Relaxed structures from a DFT study of Ga on Al's site near the interface of Al2O3 on Al0.25Ga0.75N(0001)

They can include metastable forms and reference structures, such as a clean host or a free molecule. Learned potentials proposed many of the starting structures, and made any amorphous part.

A periodic cell (Al70Ga57H4N75O79, charge +1, net moment 1 μB), relaxed in r2SCAN:
285
Lattice="11.4785 0 0 -0.4415 11.47 0 -0.3357 -0.4538 23.5157" pbc="T T T"
N 3.479 0.898 0.015
N 5.565 3.184 0.047
N 2.524 4.01 0.118
N 10.938 4.809 0.122
N 0.792 10.106 0.064
N 0.342 1.698 0.198
N 8.71 2.407 0.152
N 4.692 6.307 0.234
N 6.906 8.61 0.204
N 6.525 0.178 0.317
N 1.719 7.093 0.281
N 10.038 7.859 0.344
N 3.935 9.34 0.26
N 9.105 10.928 0.333
N 7.822 5.516 0.443
Al 5.154 1.462 0.735
Ga 2.171 2.189 0.727
Ga 7.312 3.655 0.731
Ga 10.467 3.014 0.764
Ga 4.309 4.47 0.785
Ga 1.224 5.262 0.813
Ga 2.554 10.639 0.766
Ga 10.948 11.352 0.813
Al 8.274 0.719 0.888
Ga 9.646 6.041 0.884
Ga 6.46 6.842 0.867
Al 3.46 7.593 0.863
Ga 0.356 8.379 0.868
Ga 8.658 9.108 0.921
Al 5.645 9.86 0.872
N 5.16 1.405 2.676
N 2.143 2.179 2.7
N 10.505 2.982 2.71
N 7.386 3.733 2.714
N 4.304 4.502 2.738
N 3.381 7.573 2.744
N 2.541 10.681 2.724
N 8.23 0.695 2.763
N 1.23 5.314 2.761
N 9.616 6.03 2.813
N 6.499 6.824 2.795
N 0.384 8.321 2.802
N 8.713 9.102 2.83
N 5.648 9.908 2.754
N 10.938 11.382 2.752
Al 3.431 0.942 3.344
Ga 5.615 3.2 3.341
Al 6.491 0.198 3.352
Ga 0.358 1.706 3.362
Ga 8.734 2.478 3.374
Ga 2.536 3.983 3.355
Ga 10.953 4.748 3.408
Ga 7.822 5.518 3.384
Ga 4.722 6.294 3.384
Al 1.669 7.056 3.39
Ga 10.065 7.834 3.415
Ga 6.941 8.611 3.439
Ga 3.856 9.378 3.361
Ga 0.801 10.13 3.408
Ga 9.156 10.905 3.406
N 6.515 0.188 5.247
N 3.399 0.904 5.256
N 0.306 1.729 5.315
N 8.779 2.484 5.322
N 5.639 3.222 5.288
N 2.537 3.984 5.301
N 7.805 5.553 5.326
N 4.784 6.322 5.328
N 1.656 7.043 5.282
N 3.833 9.396 5.307
N 0.82 10.135 5.348
N 10.924 4.712 5.355
N 10.029 7.851 5.353
N 6.983 8.575 5.377
N 9.166 10.848 5.352
Ga 8.278 0.686 5.937
Ga 5.169 1.435 5.912
Ga 7.41 3.74 5.93
Ga 4.311 4.513 5.903
Ga 9.603 6.034 5.935
Al 6.523 6.816 5.923
Ga 3.419 7.592 5.93
Al 8.729 9.098 5.95
Ga 5.624 9.88 5.93
Al 2.545 10.641 5.933
Ga 11.384 -0.074 5.969
Ga 2.092 2.198 5.951
Al 10.502 2.963 5.96
Ga 1.22 5.263 5.965
Ga 0.345 8.337 5.952
N 4.269 4.5 7.837
N 6.532 6.813 7.805
N 8.752 9.105 7.839
N 2.565 10.611 7.829
N -0.06 -0.047 7.922
N 8.285 0.711 7.889
N 5.16 1.449 7.857
N 2.057 2.232 7.923
N 10.499 2.909 7.864
N 7.439 3.704 7.876
N 1.252 5.23 7.933
N 9.618 6.018 7.871
N 3.43 7.629 7.876
N 0.348 8.321 7.894
N 5.583 9.881 7.872
Ga 5.628 3.24 8.442
Ga 4.757 6.304 8.419
Ga 6.961 8.623 8.45
Ga 6.503 0.197 8.508
Ga 3.394 0.925 8.512
Al 0.331 1.691 8.545
Al 8.75 2.453 8.468
Al 2.573 3.972 8.482
Ga 10.908 4.724 8.511
Ga 7.839 5.529 8.473
Ga 1.678 7.058 8.515
Ga 10.057 7.799 8.514
Al 3.854 9.384 8.479
Ga 0.807 10.101 8.543
Ga 9.194 10.891 8.511
N 8.782 2.469 10.347
N 4.768 6.281 10.336
N 5.606 3.271 10.375
N 2.658 3.978 10.388
N 7.814 5.539 10.417
N 6.939 8.698 10.381
N 3.857 9.416 10.373
N 6.467 0.205 10.468
N 3.369 0.889 10.477
N 0.306 1.681 10.489
N 10.881 4.699 10.48
N 1.696 7.031 10.485
N 10.064 7.764 10.457
N 0.85 10.049 10.505
N 9.214 10.888 10.455
Ga 7.409 3.717 10.909
Ga 1.242 5.2 10.886
Ga 5.127 1.51 11.018
Al 10.465 2.93 11.041
Al 4.386 4.563 10.981
Ga 6.504 6.863 10.959
Ga 3.497 7.6 10.976
Ga 8.748 9.11 11.002
Al 5.598 9.908 10.993
Ga 8.283 0.69 11.068
Ga 2.086 2.227 11.056
Ga 0.342 8.26 11.144
Al 2.554 10.6 11.11
Ga -0.059 -0.181 11.189
Ga 9.545 6.011 11.167
H 8.319 0.714 12.603
O 7.344 3.356 12.737
O 4.756 4.761 12.741
O 1.196 4.984 12.716
O 6.598 7.331 12.728
O 5.343 9.899 12.732
O 4.742 2.002 12.837
O 3.876 7.474 12.78
O 9.066 8.961 12.823
O 10.423 2.965 12.865
O 2.594 10.782 12.906
O 1.869 2.405 12.977
O 9.013 6.109 12.997
O 0.243 7.873 13.044
O -0.245 10.722 12.994
Al 8.159 7.641 13.547
Al 5.695 3.371 13.597
Al 8.772 2.826 13.722
Al 0.53 3.558 13.658
Al 5.324 8.285 13.693
Al 3.999 6.025 13.796
Al 0.858 6.372 13.768
Al 4.171 10.727 13.829
Al 10.576 9.18 13.943
Al 3.32 2.14 13.96
Al 1.149 11.145 14.18
O 8.705 1.273 14.633
O -0.34 5.338 14.577
O 2.417 6.169 14.656
O 5.555 0.384 14.818
O 4.121 3.526 14.801
Al 9.357 5.695 14.768
O 6.97 8.556 14.751
O 5.105 6.766 14.924
O 4.245 9.296 14.865
O 3.109 0.677 14.993
O 9.027 3.948 15.012
O 9.625 7.6 14.97
O 0.456 0.796 15.062
O 6.683 2.886 15.055
O 0.769 9.644 15.121
O 9.485 10.185 15.122
Al 10.184 0.436 15.256
Al 7.052 1.077 15.432
O 0.883 3.346 15.396
O 7.541 5.852 15.515
Al 8.004 9.546 15.836
Al 6.52 7.229 16.001
Al 7.5 4.122 16.115
Al 4.519 0.746 16.345
Al -0.078 4.733 16.306
Al 2.365 6.358 16.42
O 7.267 11.005 16.414
Al 0.566 1.922 16.547
Al 4.298 3.851 16.523
Al 4.044 9.028 16.554
O 10.332 1.257 16.79
O 9.777 5.694 16.761
O 2.529 8.101 16.752
Al 1.009 9.121 16.771
O 0.751 6.138 16.884
Al 9.668 7.486 16.868
O 6.149 1.34 17.039
O 8.005 8.17 16.971
O 3.806 2.263 17.114
O 5.893 4.405 17.112
O 5.329 7.952 17.227
O 3.258 5.101 17.288
O 10.824 8.783 17.292
O 3.956 10.658 17.303
O -0.203 3.409 17.54
O 8.498 3.687 17.605
Al 7.155 0.283 17.933
Al 9.61 2.37 17.933
O 1.522 1.336 18.01
Al 9.124 5.249 18.428
O 1.573 9.811 18.373
O 8.48 1.105 18.651
Al 3.228 2.224 18.781
O 9.723 7.099 18.826
Al 5.821 4.541 18.878
Al 5.073 7.585 18.944
Al 10.282 9.22 18.954
Al 1.521 -0.083 19.11
O 5.903 10.692 19.097
O 2.096 3.595 19.224
Al 2.92 5.221 19.242
O 8.684 10.012 19.223
Al 4.081 10.569 19.215
O -0.635 10.932 19.181
Al 0.264 3.369 19.329
O 7.469 5.174 19.327
O 4.651 5.915 19.276
O 3.745 8.725 19.282
O 1.679 6.557 19.371
O 3.401 0.533 19.477
O 10.541 2.071 19.484
O 4.786 3.22 19.512
O 10.618 4.842 19.475
Al 1.94 8.364 19.527
Al 9.839 0.394 19.564
Al -0.195 6.575 19.674
Al 7.109 9.586 19.726
O 6.501 7.986 19.833
O 0.103 8.428 19.948
O 1.576 -0.337 21.024
O 6.703 2.016 21.197
O 0.535 3.544 21.221
O 3.064 5.038 21.18
Ga 7.603 5.053 21.165
O 3.978 10.534 21.199
O 9.276 0.525 21.295
O 2.032 8.589 21.349
O 3.41 2.215 21.429
Al 5.213 2.866 21.394
O 10.794 6.287 21.447
Al 3.179 0.385 21.547
O 8.922 3.771 21.475
O 5.813 4.694 21.51
O 7.23 9.66 21.504
O 4.806 7.56 21.613
O 10.01 9.187 21.636
Al 0.464 9.524 21.629
Al 2.235 3.561 21.748
Al 10.594 4.48 21.727
O 7.995 6.808 21.679
Al 8.308 2.019 21.774
Al 6.595 7.994 21.779
Al 4.461 5.824 21.889
Al 3.652 8.93 21.908
Al 9.63 7.459 22.037
Al 8.738 10.39 22.03
H 0.001 1.219 22.692
H 6.211 -0.3 22.807
H 1.354 6.668 22.776

A periodic cell (Al70Ga57H4N75O79, charge +2), relaxed in r2SCAN:
285
Lattice="11.4785 0 0 -0.4415 11.47 0 -0.3357 -0.4538 23.5157" pbc="T T T"
N 3.495 0.899 0.026
N 2.534 4.005 0.128
N 10.94 4.797 0.109
N 7.839 5.499 0.125
N 0.796 10.102 0.065
N 0.355 1.688 0.203
N 8.712 2.399 0.183
N 4.699 6.296 0.224
N 6.911 8.595 0.199
N 6.529 0.157 0.344
N 1.728 7.087 0.28
N 10.039 7.854 0.333
N 3.941 9.339 0.255
N 9.105 10.927 0.34
N 5.602 3.172 0.418
Ga 2.179 2.182 0.737
Al 5.159 1.398 0.806
Ga 10.48 3.008 0.754
Ga 7.398 3.726 0.764
Ga 4.289 4.499 0.814
Ga 1.209 5.262 0.802
Ga 9.589 6.019 0.821
Ga 6.524 6.78 0.8
Ga 2.554 10.627 0.762
Ga 10.95 11.343 0.811
Al 8.275 0.713 0.906
Al 3.472 7.591 0.853
Ga 0.352 8.364 0.856
Ga 8.661 9.096 0.906
Al 5.656 9.831 0.874
N 5.161 1.375 2.738
N 2.148 2.171 2.71
N 10.511 2.972 2.712
N 3.39 7.565 2.74
N 2.543 10.671 2.726
N 8.234 0.683 2.783
N 7.404 3.731 2.761
N 4.303 4.497 2.779
N 1.23 5.306 2.758
N 9.609 6.02 2.775
N 6.516 6.801 2.756
N 0.388 8.31 2.797
N 8.719 9.092 2.825
N 5.653 9.89 2.761
N 10.943 11.374 2.755
Ga 5.627 3.185 3.343
Al 6.504 0.169 3.371
Al 3.422 0.925 3.363
Ga 0.36 1.697 3.361
Ga 8.748 2.463 3.381
Ga 2.521 3.975 3.359
Ga 10.944 4.749 3.389
Ga 7.835 5.522 3.381
Ga 4.742 6.302 3.371
Al 1.673 7.048 3.379
Ga 10.068 7.815 3.389
Ga 6.948 8.586 3.417
Ga 3.859 9.37 3.357
Ga 0.801 10.117 3.401
Ga 9.164 10.89 3.401
N 6.52 0.175 5.266
N 3.399 0.895 5.272
N 0.31 1.723 5.319
N 8.783 2.475 5.336
N 5.643 3.214 5.301
N 2.54 3.977 5.308
N 10.926 4.707 5.348
N 7.812 5.545 5.331
N 4.791 6.316 5.323
N 1.66 7.036 5.276
N 10.032 7.839 5.341
N 3.836 9.388 5.308
N 0.822 10.127 5.347
N 6.987 8.563 5.367
N 9.171 10.838 5.354
Ga 8.286 0.675 5.935
Ga 5.17 1.425 5.913
Ga 7.415 3.733 5.93
Ga 4.314 4.508 5.9
Ga 9.611 6.03 5.93
Al 6.526 6.811 5.917
Ga 3.419 7.584 5.922
Ga 0.345 8.329 5.942
Al 8.733 9.087 5.936
Ga 5.627 9.863 5.924
Al 2.545 10.629 5.936
Ga 11.388 -0.081 5.965
Ga 2.093 2.19 5.957
Al 10.509 2.959 5.96
Ga 1.219 5.26 5.96
N 4.272 4.494 7.836
N 6.536 6.804 7.802
N 8.757 9.095 7.836
N 2.568 10.604 7.831
N -0.055 -0.054 7.925
N 8.29 0.701 7.894
N 5.164 1.442 7.861
N 2.061 2.226 7.928
N 10.503 2.903 7.869
N 7.446 3.697 7.881
N 1.254 5.224 7.929
N 9.621 6.011 7.87
N 3.434 7.621 7.868
N 0.35 8.313 7.888
N 5.589 9.871 7.872
Ga 5.63 3.234 8.442
Ga 4.758 6.298 8.417
Ga 6.966 8.613 8.448
Ga 6.505 0.189 8.5
Ga 3.396 0.918 8.516
Al 8.757 2.446 8.465
Al 2.575 3.967 8.484
Ga 10.913 4.719 8.514
Ga 7.844 5.524 8.475
Ga 1.681 7.051 8.511
Ga 10.064 7.793 8.513
Al 3.856 9.374 8.476
Ga 0.811 10.092 8.542
Ga 9.201 10.881 8.499
Al 0.337 1.686 8.55
N 4.772 6.279 10.33
N 8.784 2.451 10.356
N 5.611 3.268 10.372
N 2.66 3.977 10.39
N 7.82 5.533 10.418
N 6.944 8.691 10.379
N 3.86 9.409 10.366
N 6.468 0.202 10.468
N 3.372 0.886 10.481
N 0.31 1.676 10.494
N 10.883 4.694 10.479
N 1.698 7.028 10.479
N 10.069 7.756 10.456
N 0.852 10.041 10.502
N 9.223 10.876 10.453
Ga 7.41 3.713 10.91
Ga 1.244 5.199 10.892
Ga 8.282 0.675 11.042
Ga 5.124 1.514 11.027
Al 10.472 2.927 11.047
Al 4.389 4.562 10.981
Ga 6.505 6.855 10.966
Ga 3.498 7.596 10.979
Ga 8.749 9.098 11.01
Al 5.596 9.899 10.993
Ga 2.09 2.227 11.068
Al 2.556 10.593 11.108
Ga -0.049 -0.185 11.194
Ga 9.549 6.006 11.179
Ga 0.347 8.255 11.151
H 8.336 0.61 12.595
O 7.354 3.353 12.735
O 4.774 4.774 12.729
O 1.186 4.997 12.719
O 6.6 7.341 12.725
O 5.336 9.903 12.728
O 4.743 2.025 12.837
O 3.877 7.47 12.777
O 9.07 8.953 12.824
O 10.42 2.982 12.867
O 2.585 10.767 12.896
O 1.872 2.425 12.983
O 9.016 6.109 13.001
O 0.244 7.877 13.042
O -0.249 10.727 12.993
Al 5.703 3.392 13.604
Al 8.155 7.638 13.563
Al 8.78 2.866 13.737
Al 0.525 3.576 13.666
Al 5.32 8.291 13.697
Al 4.001 6.021 13.8
Al 0.857 6.381 13.781
Al 4.159 10.733 13.823
Al 3.324 2.168 13.97
Al 10.579 9.176 13.959
Al 1.147 11.147 14.18
O 8.697 1.267 14.56
O -0.344 5.353 14.59
O 2.419 6.175 14.656
O 5.564 0.394 14.794
O 4.143 3.566 14.795
Al 9.359 5.712 14.783
O 6.968 8.567 14.751
O 5.11 6.772 14.917
O 4.237 9.306 14.861
O 3.117 0.672 14.961
O 9.051 3.954 15.047
O 9.63 7.608 14.98
O 0.447 0.796 15.063
O 6.704 2.914 15.062
O 0.751 9.645 15.121
O 9.476 10.19 15.114
Al 10.171 0.44 15.235
Al 7.054 1.092 15.415
O 0.865 3.356 15.401
O 7.553 5.873 15.476
Al 8.001 9.552 15.843
Al 6.517 7.235 16.003
Al 7.518 4.156 16.136
Al 4.528 0.746 16.316
Al -0.108 4.748 16.328
Al 2.355 6.366 16.42
O 7.282 11.033 16.404
Al 0.529 1.937 16.53
Al 4.339 3.882 16.531
Al 4.029 9.037 16.55
O 2.515 8.112 16.748
O 10.281 1.301 16.753
O 9.752 5.699 16.812
Al 0.99 9.127 16.778
O 0.74 6.151 16.881
Al 9.66 7.484 16.898
O 6.145 1.354 17.018
O 3.793 2.271 17.03
O 7.995 8.171 16.974
O 5.925 4.487 17.117
O 5.316 7.964 17.216
O 3.258 5.111 17.28
O 10.807 8.795 17.308
O 3.944 10.675 17.289
O -0.212 3.415 17.549
O 8.471 3.717 17.651
Al 7.155 0.307 17.921
Al 9.595 2.396 17.946
O 1.515 1.32 17.972
O 1.567 9.826 18.374
Al 9.073 5.265 18.541
Al 3.118 2.191 18.638
O 8.463 1.133 18.668
Al 5.883 4.625 18.901
O 9.722 7.122 18.863
Al 5.059 7.61 18.936
Al 10.258 9.213 18.98
Al 1.501 -0.085 19.121
O 5.884 10.74 19.089
O 2.093 3.584 19.191
Al 2.913 5.227 19.215
O 8.663 10.037 19.221
Al 4.066 10.592 19.201
O -0.648 10.932 19.198
O 4.8 3.23 19.341
Al 0.259 3.374 19.336
O 4.642 5.939 19.274
O 3.734 8.749 19.272
O 1.676 6.569 19.356
O 3.391 0.576 19.47
O 10.559 2.057 19.469
O 10.623 4.842 19.512
O 7.486 5.149 19.522
Al 1.937 8.374 19.526
Al 9.824 0.401 19.572
Al -0.19 6.583 19.696
Al 7.083 9.635 19.736
O 6.473 8.04 19.817
O 0.108 8.441 19.96
O 1.589 -0.313 21.032
Al 5.179 2.878 21.049
O 0.555 3.521 21.22
O 3.021 5.047 21.15
O 3.978 10.547 21.187
O 9.249 0.536 21.3
O 6.615 1.983 21.34
O 2.037 8.602 21.348
O 3.5 2.252 21.469
O 8.944 3.693 21.453
O 5.691 4.604 21.454
O 10.806 6.287 21.463
O 7.2 9.701 21.512
Al 3.204 0.4 21.554
Ga 7.562 5.028 21.553
O 8.01 6.896 21.612
O 4.805 7.549 21.611
O 10.01 9.214 21.63
Al 0.466 9.536 21.628
Al 10.586 4.458 21.695
Al 8.287 2.018 21.799
Al 2.247 3.567 21.758
Al 6.601 8.011 21.755
Al 4.429 5.81 21.866
Al 3.661 8.933 21.898
Al 9.631 7.473 22.017
Al 8.725 10.399 22.034
H 0.019 1.214 22.696
H 6.206 -0.301 22.833
H 1.355 6.662 22.775

A periodic cell (Al70Ga57H4N75O79, charge -1, net moment 1 μB), relaxed in r2SCAN:
285
Lattice="11.4785 0 0 -0.4415 11.47 0 -0.3357 -0.4538 23.5157" pbc="T T T"
N 3.488 0.892 0.011
N 5.573 3.181 0.035
N 8.714 2.398 0.149
N 2.525 4.007 0.12
N 10.947 4.804 0.114
N 7.842 5.502 0.096
N 0.799 10.1 0.06
N 0.35 1.69 0.191
N 4.703 6.298 0.2
N 6.91 8.605 0.186
N 6.529 0.17 0.317
N 1.732 7.089 0.276
N 10.044 7.854 0.33
N 3.942 9.336 0.256
N 9.107 10.927 0.33
Al 5.168 1.464 0.729
Ga 2.175 2.184 0.724
Ga 10.468 3.011 0.748
Ga 7.34 3.711 0.697
Ga 4.319 4.468 0.768
Ga 1.219 5.262 0.81
Ga 9.582 6.014 0.823
Ga 6.524 6.78 0.787
Al 3.48 7.581 0.849
Ga 2.559 10.633 0.764
Ga 10.952 11.347 0.808
Al 8.276 0.722 0.885
Ga 0.357 8.364 0.859
Ga 8.661 9.097 0.902
Al 5.657 9.846 0.866
N 5.163 1.398 2.672
N 2.147 2.174 2.698
N 10.508 2.976 2.701
N 7.39 3.731 2.689
N 4.309 4.496 2.725
N 6.514 6.806 2.737
N 3.39 7.566 2.733
N 5.653 9.9 2.749
N 2.545 10.676 2.723
N 10.941 11.378 2.75
N 8.231 0.689 2.761
N 1.233 5.311 2.759
N 9.606 6.021 2.769
N 0.389 8.314 2.797
N 8.717 9.096 2.817
Al 6.494 0.19 3.345
Al 3.436 0.938 3.339
Ga 5.63 3.199 3.325
Ga 2.541 3.981 3.346
Ga 0.358 1.705 3.356
Ga 8.729 2.481 3.358
Ga 10.944 4.75 3.385
Ga 7.824 5.508 3.362
Ga 4.744 6.288 3.357
Al 1.677 7.051 3.38
Ga 10.063 7.815 3.389
Ga 6.945 8.586 3.411
Ga 3.861 9.371 3.353
Ga 0.802 10.123 3.401
Ga 9.156 10.898 3.396
N 6.516 0.183 5.244
N 3.401 0.9 5.256
N 0.307 1.727 5.315
N 8.78 2.481 5.316
N 5.641 3.218 5.283
N 2.54 3.981 5.298
N 10.923 4.709 5.344
N 7.805 5.55 5.316
N 4.792 6.32 5.314
N 1.661 7.041 5.276
N 10.03 7.844 5.339
N 3.834 9.392 5.303
N 0.822 10.133 5.347
N 9.166 10.842 5.349
N 6.985 8.566 5.361
Ga 8.281 0.685 5.93
Ga 5.171 1.434 5.906
Ga 2.094 2.197 5.947
Ga 7.412 3.737 5.921
Ga 4.316 4.511 5.894
Ga 9.602 6.03 5.924
Al 6.526 6.811 5.914
Ga 3.424 7.586 5.921
Ga 0.343 8.332 5.942
Al 8.73 9.091 5.936
Ga 5.628 9.873 5.92
Al 2.547 10.637 5.928
Ga 11.384 -0.076 5.964
Al 10.5 2.962 5.951
Ga 1.219 5.259 5.954
N 4.268 4.5 7.837
N 6.531 6.812 7.802
N 8.75 9.103 7.832
N 2.566 10.611 7.829
N -0.06 -0.045 7.925
N 8.282 0.711 7.89
N 5.158 1.45 7.859
N 2.055 2.233 7.929
N 10.495 2.907 7.863
N 7.438 3.704 7.877
N 1.251 5.23 7.932
N 9.616 6.016 7.869
N 3.43 7.63 7.875
N 0.345 8.321 7.892
N 5.582 9.881 7.869
Ga 5.627 3.24 8.443
Ga 4.756 6.304 8.417
Ga 6.96 8.623 8.445
Ga 6.5 0.197 8.506
Ga 3.393 0.926 8.514
Al 0.329 1.694 8.545
Al 8.747 2.452 8.467
Al 2.571 3.974 8.482
Ga 10.907 4.723 8.509
Ga 7.839 5.528 8.472
Ga 1.677 7.057 8.512
Ga 10.056 7.797 8.511
Al 3.854 9.383 8.475
Ga 0.806 10.1 8.54
Ga 9.192 10.89 8.504
N 4.767 6.284 10.339
N 8.777 2.469 10.353
N 5.604 3.274 10.383
N 2.656 3.983 10.395
N 7.812 5.541 10.424
N 6.936 8.702 10.382
N 3.855 9.42 10.374
N 6.461 0.209 10.472
N 3.368 0.892 10.488
N 0.302 1.687 10.497
N 10.875 4.698 10.485
N 1.692 7.033 10.49
N 10.06 7.763 10.461
N 0.85 10.05 10.509
N 9.213 10.887 10.454
Ga 7.406 3.719 10.919
Ga 1.235 5.202 10.89
Ga 5.123 1.517 11.033
Al 10.458 2.933 11.047
Al 4.384 4.568 10.986
Ga 6.503 6.869 10.961
Ga 3.493 7.602 10.977
Ga 8.746 9.111 11.003
Al 5.595 9.912 10.993
Ga 8.28 0.687 11.068
Ga 2.083 2.233 11.064
Ga 0.339 8.261 11.149
Al 2.552 10.603 11.115
Ga -0.061 -0.178 11.187
Ga 9.541 6.011 11.178
H 8.309 0.701 12.602
O 4.747 4.771 12.749
O 1.167 4.992 12.724
O 6.596 7.341 12.732
O 5.341 9.906 12.735
O 7.339 3.37 12.757
O 3.873 7.482 12.784
O 9.063 8.965 12.83
O 4.737 2.029 12.858
O 10.41 2.975 12.876
O 2.591 10.786 12.914
O 1.871 2.425 12.992
O 8.998 6.109 13.016
O -0.248 10.729 12.997
O 0.23 7.881 13.059
Al 5.693 3.396 13.625
Al 8.155 7.647 13.558
Al 8.765 2.852 13.746
Al 0.519 3.563 13.666
Al 5.321 8.29 13.698
Al 3.988 6.032 13.804
Al 0.834 6.376 13.783
Al 4.171 10.735 13.831
Al 10.572 9.194 13.947
Al 3.319 2.177 13.988
Al 1.143 11.162 14.184
O 8.689 1.284 14.628
O -0.366 5.354 14.598
O 2.403 6.176 14.654
O 5.548 0.398 14.819
O 4.139 3.558 14.838
Al 9.331 5.703 14.798
O 6.963 8.562 14.76
O 5.099 6.772 14.924
O 4.242 9.307 14.868
O 3.099 0.7 14.999
O 9.599 7.603 14.991
O 0.44 0.811 15.054
O 6.678 2.915 15.09
O 9.024 3.952 15.055
O 0.756 9.662 15.126
O 9.475 10.195 15.123
Al 10.17 0.449 15.254
Al 7.044 1.092 15.438
O 0.867 3.36 15.401
O 7.521 5.85 15.531
Al 8.002 9.547 15.848
Al 6.508 7.234 16.015
Al 7.493 4.138 16.185
Al -0.114 4.745 16.328
Al 4.51 0.761 16.352
Al 2.352 6.36 16.421
O 7.265 11.015 16.415
Al 0.556 1.932 16.548
Al 4.346 3.874 16.581
Al 4.028 9.036 16.558
O 2.513 8.108 16.735
O 10.312 1.279 16.779
O 9.746 5.695 16.815
Al 0.991 9.125 16.774
O 0.736 6.148 16.878
Al 9.65 7.479 16.905
O 6.147 1.347 17.04
O 7.987 8.172 16.984
O 3.811 2.276 17.118
O 5.924 4.426 17.229
O 5.31 7.955 17.223
O 3.263 5.123 17.285
O 10.808 8.786 17.296
O 3.949 10.668 17.296
O -0.209 3.411 17.543
O 8.49 3.699 17.661
Al 7.159 0.3 17.936
Al 9.613 2.385 17.948
O 1.514 1.323 17.982
O 1.568 9.815 18.363
Al 9.076 5.252 18.547
O 8.487 1.113 18.654
Al 3.26 2.24 18.799
O 9.727 7.132 18.857
Al 5.06 7.589 18.944
Al 10.269 9.205 18.973
Al 1.516 -0.077 19.098
Al 5.873 4.551 19.057
O 5.893 10.719 19.09
O 2.097 3.598 19.191
Al 2.912 5.228 19.237
O 8.674 10.023 19.203
Al 4.077 10.579 19.215
O -0.636 10.921 19.174
Al 0.273 3.371 19.33
O 4.632 5.928 19.296
O 3.736 8.739 19.257
O 1.68 6.573 19.35
O 3.394 0.534 19.466
O 10.569 2.056 19.47
O 4.774 3.183 19.51
O 10.643 4.853 19.478
O 7.515 5.145 19.531
Al 1.94 8.375 19.525
Al 9.847 0.391 19.561
Al -0.186 6.58 19.687
Al 7.1 9.616 19.724
O 6.48 8.027 19.807
O 0.115 8.434 19.952
O 1.576 -0.334 21.015
O 6.703 1.989 21.211
O 0.546 3.529 21.209
O 3.013 5.053 21.166
O 3.975 10.537 21.188
O 9.291 0.522 21.285
O 2.042 8.597 21.344
O 3.393 2.21 21.424
Al 5.211 2.843 21.41
O 8.984 3.701 21.443
O 5.725 4.661 21.391
O 10.813 6.287 21.453
O 7.215 9.703 21.494
Al 3.174 0.384 21.551
Ga 7.596 5.043 21.561
O 8.03 6.924 21.596
O 4.808 7.565 21.593
O 10.022 9.214 21.618
Al 0.468 9.53 21.629
Al 10.599 4.462 21.72
Al 8.323 2.018 21.766
Al 2.231 3.561 21.758
Al 4.438 5.822 21.849
Al 6.609 8.016 21.758
Al 3.661 8.931 21.909
Al 9.644 7.477 22.02
Al 8.738 10.398 22.029
H 0.009 1.212 22.684
H 6.223 -0.303 22.807
H 1.359 6.656 22.771
